{"compound": "In4AlP3As2", "space_group": "Imm2", "method": "TASK", "hole effective mass m_h* harmonically averaged over directions [mₑ]": 0.348}
{"compound": "MgZnGa", "space_group": "P6_3/mmc", "method": "r²SCAN+SOC", "average DOS within approximately ±0.2 eV of the Fermi level [states/eV per atom]": 0.295}
{"compound": "Cs2InBiI6", "space_group": "Fm-3m", "system": "+3% biaxial strain in the (111) plane", "method": "GW (G0W0 from r²SCAN)", "computed band-gap energy [eV]": 1.45}
{"compound": "Mn4SnSe8", "space_group": "R-3m", "system": "spins alternating (10-10) planes", "method": "LDA", "remark": "doubtful: it includes the strain energy of another functional's geometry", "E − E_FM (FM-initialized reference) [meV per Mn atom]": 6.17}